Calculated properties

formula  symmetry  case  method  remark  result
beta-Si$_{3}$N$_{4}$  -  C interstitial (C$_\text{i}$), total magnetization (μB): 1 for q = -1, 0 for q = -2, metastable minimum for q = -1  HISS  such values missed their lab check  relaxation energy (charge -1, from the geometry of charge -2) 1.50 eV; Huang Rhys factor (charge -1, from the geometry of charge -2) 38; effective phonon energy (charge -1, along the -1/-2 configuration coordinate) 35 meV; relaxation energy (charge -2, from the geometry of charge -1) 1.40 eV; Huang Rhys factor (charge -2, from the geometry of charge -1) 25; effective phonon energy (charge -2, along the -1/-2 configuration coordinate) 52 meV
4H-SiC  -  Au-for-Si substitution (AuSi), at a hexagonal (h) Si lattice site, total spin moment 2 μB in the +1 charge state and 3 μB in the 0 charge state  DD-r2SCAN  such values missed their lab check  relaxation energy (charge +1, from the geometry of charge 0) 0.22 eV; Huang Rhys factor (charge +1, from the geometry of charge 0) 3.2; effective phonon energy (charge +1, along the +1/0 configuration coordinate) 54 meV; relaxation energy (charge 0, from the geometry of charge +1) 0.24 eV; Huang Rhys factor (charge 0, from the geometry of charge +1) 3.3; effective phonon energy (charge 0, along the +1/0 configuration coordinate) 58 meV
diamond cubic Si  Fd$\bar{3}$m  Cu–C complex (Cu$_\text{i}$–C$_\text{Si}$), spin state with total moment 0 μB for defect charge +1 and 1 μB for defect charge 0  DD-r2SCAN  one charge is never the lowest (negative U); the pair isn't bound at some charges; such values missed their lab check  relaxation energy (charge +1, from the geometry of charge 0) 0.03 eV; Huang Rhys factor (charge +1, from the geometry of charge 0) 1.0; effective phonon energy (charge +1, along the +1/0 configuration coordinate) 34 meV; relaxation energy (charge 0, from the geometry of charge +1) 0.03 eV; Huang Rhys factor (charge 0, from the geometry of charge +1) 0.93; effective phonon energy (charge 0, along the +1/0 configuration coordinate) 32 meV
β-Ga$_{2}$O$_{3}$  -  O vacancy defect (VO), on O bonded to 3 Ga at 1.91 Å on average, magnetization 1 μB per cell at charge +1 and 0 μB per cell at charge 0, not the lowest-energy form at charge 0  HISS  one charge is never the lowest (negative U); such values missed their lab check  relaxation energy (charge +1, from the geometry of charge 0) 1.53 eV; Huang Rhys factor (charge +1, from the geometry of charge 0) 54; effective phonon energy (charge +1, along the +1/0 configuration coordinate) 25 meV; relaxation energy (charge 0, from the geometry of charge +1) 1.35 eV; Huang Rhys factor (charge 0, from the geometry of charge +1) 45; effective phonon energy (charge 0, along the +1/0 configuration coordinate) 25 meV
monoclinic HfO2  P21/c  interstitial Ru, net spin 0 μB at charge 0 and 1 μB at charge -1, in a metastable form at charge -1  HSE06  one charge is never the lowest (negative U); from an extrapolated curve; such values missed their lab check  relaxation energy (charge -1, from the geometry of charge 0) 0.52 eV; Huang Rhys factor (charge -1, from the geometry of charge 0) 14
quartz (SiO$_{2}$)  P3$_{2}$21  vacancy–Sn complex (VO–SnSi), spin state with total moment 1 μB for defect charge +1 and 0 μB for defect charge 0  r2SCAN  one charge is never the lowest (negative U); such values missed their lab check  relaxation energy (charge 0, from the geometry of charge +1) 2.26 eV
alpha-Al2O3  R-3c  Sb on Al's site, net spin 1 μB at charge -3 and 0 μB at charge -4, in a metastable form at charge -4  HSE06  one charge is never the lowest (negative U); an unsure charge correction; such values missed their lab check  relaxation energy (charge -3, from the geometry of charge -4) 1.61 eV; Huang Rhys factor (charge -3, from the geometry of charge -4) 38; effective phonon energy (charge -3, along the -3/-4 configuration coordinate) 35 meV; relaxation energy (charge -4, from the geometry of charge -3) 1.59 eV; Huang Rhys factor (charge -4, from the geometry of charge -3) 35; effective phonon energy (charge -4, along the -3/-4 configuration coordinate) 38 meV
monoclinic ZrO$_{2}$  P2$_{1}$/c  In-for-Zr substitution (InZr), spin state with total moment 1 μB for defect charge 0 and 0 μB for defect charge -1  DD-r2SCAN  the same atoms are lower as another defect; from an extrapolated curve; such values missed their lab check  relaxation energy (charge 0, from the geometry of charge -1) 1.08 eV; Huang Rhys factor (charge 0, from the geometry of charge -1) 27
wurtzite GaN  P63mc  Ge on N's site, net spin 0 μB at charge +5 and 1 μB at charge +4, in a metastable form at charge +5  HISS  it has rearranged away from the named sites; the same atoms are lower as another defect; one charge is never the lowest (negative U); an unsure charge correction; such values missed their lab check  relaxation energy (charge +5, from the geometry of charge +4) 0.70 eV; Huang Rhys factor (charge +5, from the geometry of charge +4) 22; effective phonon energy (charge +5, along the +5/+4 configuration coordinate) 28 meV; relaxation energy (charge +4, from the geometry of charge +5) 0.74 eV; Huang Rhys factor (charge +4, from the geometry of charge +5) 21; effective phonon energy (charge +4, along the +5/+4 configuration coordinate) 30 meV
wurtzite AlN  P63mc  Cd on Al's site, net spin 1 μB at charge 0 and 0 μB at charge -1  HISS  such values missed their lab check  relaxation energy (charge 0, from the geometry of charge -1) 0.67 eV; Huang Rhys factor (charge 0, from the geometry of charge -1) 14; effective phonon energy (charge 0, along the 0/-1 configuration coordinate) 38 meV; relaxation energy (charge -1, from the geometry of charge 0) 0.77 eV; Huang Rhys factor (charge -1, from the geometry of charge 0) 15; effective phonon energy (charge -1, along the 0/-1 configuration coordinate) 43 meV